According to r²SCAN, a (110)-oriented surface of ordered W<sub>0.6</sub>Mo<sub>0.4</sub> [No. 139] (film 8.9 angstroms in thickness) (remark: doubtful) has a mean density of states in a window of roughly ±0.2 eV centred on E<sub>F</sub> of 0.745 states/eV per atom.
At the PBE level, a (100)-oriented surface of AlFeMo [No. 107] (film 5.7 angstroms in thickness) (remark: doubtful) shows a mean density of states in a window of roughly ±0.2 eV centred on E<sub>F</sub> of 1.116 states/eV per atom.
At the PBE level, a (111)-oriented surface of vacancy-ordered double perovskite WRb<sub>2</sub>Cl<sub>6</sub> [No. 225] (film 11.4 angstroms in thickness) shows a mean density of states in a window of roughly ±0.2 eV centred on E<sub>F</sub> of 1.246 states/eV per atom.
According to PBEsol, a (100)-oriented surface of rutile vanadium dioxide (film 9.1 angstroms in thickness) (remark: doubtful) has a mean density of states in a window of roughly ±0.2 eV centred on E<sub>F</sub> of 0.664 states/eV per atom.
At the PBEsol level, NiPd [No. 166] shows a mean density of states in a window of roughly ±0.2 eV centred on E<sub>F</sub> of 1.593 states/eV per atom, a mean Fermi speed of 2.931 10⁵ m/s, a spin polarisation near the Fermi level of -77.27 % and a largest local spin magnetic moment μ<sub>spin</sub> of 0.834 Bohr magnetons.
According to PBE+U, InCu3O2 [R-3m] (remark: doubtful) has a mean density of states in a window of roughly ±0.2 eV centred on E<sub>F</sub> of 0.027 states/eV per atom.
According to r²SCAN, PbSi<sub>2</sub>Ge<sub>3</sub> [No. 44] has a mean density of states in a window of roughly ±0.2 eV centred on E<sub>F</sub> of 0.036 states/eV per atom.
According to PBE+D3, BiCuOTe [No. 129] (remark: doubtful) has a mean density of states in a window of roughly ±0.2 eV centred on E<sub>F</sub> of 0.064 states/eV per atom.
According to revPBE, a (0001)-oriented surface of W<sub>4</sub>Ti [No. 166] (film 9.2 angstroms in thickness) has a mean density of states in a window of roughly ±0.2 eV centred on E<sub>F</sub> of 0.813 states/eV per atom.
According to PBEsol, a (11-20)-oriented surface of δ1-molybdenum mononitride (film 8.6 angstroms in thickness) has a mean density of states in a window of roughly ±0.2 eV centred on E<sub>F</sub> of 0.600 states/eV per atom.
At the PBE+D2 level, a sheet of NbMoS4 [Pmma] (2 layers) shows a mean density of states in a window of roughly ±0.2 eV centred on E<sub>F</sub> of 0.502 states/eV per atom.
According to PBE, Hf<sub>2</sub>CN [No. 164] has a mean density of states in a window of roughly ±0.2 eV centred on E<sub>F</sub> of 0.287 states/eV per atom and a mean Fermi speed of 5.554 10⁵ m/s.